1. AlLa₂OSr (P4/mmm, No. 123), neutral V_La center, 30-atom supercell, referenced to the pure elements: WC (remark: doubtful: it includes the strain energy of another functional's geometry) defect formation energy 1.61 eV
2. Cu14AlSn (Amm2), neutral B interstitial, 48-atom cell, from the pure elements: PET-OMat-S (machine-learned potential) defect formation energy 1.56 eV
3. AgAu₂GaSc₄ (R3̄m, No. 166), neutral Ga_Ag center, 32-atom supercell, referenced to the pure elements: r2SCAN+D3(BJ)-ATM+SOC defect formation energy -0.66 eV
4. Al₂AsIn₂Sb₃ (Cm, No. 8), neutral As_Al center (site 2 of 4), 48-atom supercell, referenced to the pure elements: MACE-MPA-0 (machine-learned potential) defect formation energy 1.16 eV
5. Al₅N₆Sc (P4̄m2, No. 115), neutral Hᵢ center, 48-atom supercell, referenced to the pure elements: rSCAN (remark: doubtful: it includes the strain energy of another functional's geometry) defect formation energy 1.81 eV
6. AuLa₂Pt₃Si₄ (P4̄m2, No. 115), neutral Laᵢ center, 30-atom supercell, referenced to the pure elements: PET-OMAD-S (machine-learned potential) defect formation energy 3.81 eV
7. C₈NbTa₄V₃ (Pmm2, No. 25), neutral v_C center (site 3 of 6), 32-atom supercell, referenced to the pure elements: hybrid DFT (HSE06) (remark: doubtful: it includes the strain energy of another functional's geometry) defect formation energy -0.01 eV
8. HfPdCu (P4/nmm), neutral Cu vacancy, 24-atom cell, from the pure elements: r2SCAN+D3(BJ)-ATM (remark: doubtful: it includes the strain energy of another functional's geometry) defect formation energy 1.45 eV
9. FeTa₆V (I4/mmm, No. 139), neutral v_Fe center, 32-atom supercell, referenced to the pure elements: hybrid DFT (HSE06) (remark: doubtful: it includes the strain energy of another functional's geometry) defect formation energy 2.43 eV
10. Fe6GeSi (P4/mmm), neutral Fe vacancy (next to 8 Fe, 2 Ge and 2 Si), 32-atom cell, from the pure elements: DFT (r2SCAN) defect formation energy 1.52 eV
11. C₂GaInNb₄ (P6̄m2, No. 187), neutral Nbᵢ center, 32-atom supercell, referenced to the pure elements: r2SCAN+SOC (remark: doubtful: it includes the strain energy of another functional's geometry) defect formation energy 1.73 eV
12. C₅Ta₂W₃ (Amm2, No. 38), neutral V_C center (site 3 of 3), 30-atom supercell, referenced to the pure elements: hybrid DFT (HSE06) (remark: doubtful: it includes the strain energy of another functional's geometry) defect formation energy 1.38 eV
13. Al₃AsIn₃P₅ (P1, No. 1), neutral As_In center (site 1 of 3), 24-atom supercell, referenced to the pure elements: DFT (r2SCAN) defect formation energy 2.26 eV
14. Pb₂SeTe (I4₁/amd, No. 141), neutral V_Se center, 32-atom supercell, referenced to the pure elements: DFT (LDA) (remark: doubtful: it includes the strain energy of another functional's geometry) defect formation energy 2.46 eV
15. Y5CS5 (P-1), neutral C interstitial, 33-atom cell, from the pure elements: MACE-MPA-0 (machine-learned potential) defect formation energy -0.24 eV
16. CdHg3Zn2S6 (P3m1), neutral S vacancy (site 1 of 6), 36-atom cell, from the pure elements: DFT-PBEsol defect formation energy 1.57 eV
17. lead chloride (Fm3̄m, No. 225), neutral Pbᵢ center, Pb-rich limit, 24-atom supercell: r2SCAN+rVV10 defect formation energy 2.39 eV
18. Bi₂In₉Sn (P4/mmm, No. 123), neutral In_Bi center, 24-atom supercell, referenced to the pure elements: DFT-PBEsol (remark: doubtful) defect formation energy -0.07 eV
19. As₃Ga₇P₃Sb (Cm, No. 8), neutral V_P center (site 3 of 3), 42-atom supercell, referenced to the pure elements: r2SCAN+D3(BJ)-ATM defect formation energy 3.77 eV
20. Al₃Hf₂Rh (R3̄m, No. 166), neutral V_Al center, 24-atom supercell, referenced to the pure elements: hybrid DFT (HSE06) (remark: doubtful: it includes the strain energy of another functional's geometry) defect formation energy 2.90 eV
21. Al₂In₅Sb₇ (Imm2, No. 44), neutral V_Sb center (site 2 of 4), 28-atom supercell, referenced to the pure elements: r2SCAN+SOC (remark: doubtful: it includes the strain energy of another functional's geometry) defect formation energy 3.31 eV
22. Cd₅HgMgTe₇ (P1, No. 1), neutral Mg_Cd center (site 2 of 5), 28-atom supercell, referenced to the pure elements: DFT (r2SCAN) defect formation energy -0.97 eV
23. Ag₇Pt₅ (Pm, No. 6), neutral Oᵢ center, Pt-rich limit, 36-atom supercell: DFT-PBEsol defect formation energy 1.47 eV
24. Pt₂Se₈SnTi (P3m1, No. 156), neutral Ti_Pt center (site 1 of 2), 36-atom supercell, referenced to the pure elements: r2SCAN+D3(BJ) defect formation energy -1.79 eV